We ran HSE03 on WN2 (R-3m) and found that its bulk modulus B is 355 GPa.
When AuAgCl4 (No. 12) (uniaxial [001] strain of +3%) is calculated with r2SCAN+D3(BJ), the strain-induced change in total energy is 1.744 meV/atom and the applied uniaxial stress (σ > 0 for tension) is 0.812 GPa.
When FeNO4 (C2) is calculated with hybrid DFT (HSE06), the net magnetic moment μ is 0.00 μB per atom.
We ran HISS on C14H10N4O4 (No. 2) and found that its calculated electronic band gap is 4.91 eV.